First-principles data

Q: What does MACE-MPA-0 (machine-learned potential) give for PZT 50/50 (Pb2ZrTiO6) in Pmm2 (ε_biax = -0.5% in the (100) plane) (remark: doubtful: it relaxed to a cell whose proportions differ from the given one's by over 8%)?
A: The volume is 15 Å³/atom.

Q: What does r2SCAN give for WMo2N3 in P-3m1 (+1% uniaxial strain along [0001])?
A: The volume is 10 Å³/atom.

Task: estimate the PW91 result for SnB2CGe in Ima2 (P = 9 GPa) (remark: doubtful: this method may have relaxed the cell to another structure than the given one).
Answer: volume 14 Å³/atom

Q: What does PET-OMAD-S (machine-learned potential) give for GeSi3 in P2/m (-1% uniaxial deformation along [100])?
A: The volume is 20 Å³/atom.

Q: What does GFN1-xTB (tight binding) give for NbRu3O8 in Cmmm (at 6 GPa)?
A: The volume is 10 Å³/atom.

Q: What does PBEsol give for YSc2AlN4 in Cm?
A: The volume is 11 Å³/atom.

Q: What does PBE give for CoAu3AgCd3 in P4mm?
A: The volume is 18 Å³/atom.

Q: What does PBE give for TaSiCSn in Pmm2 (P = 10 GPa)?
A: The volume is 16 Å³/atom.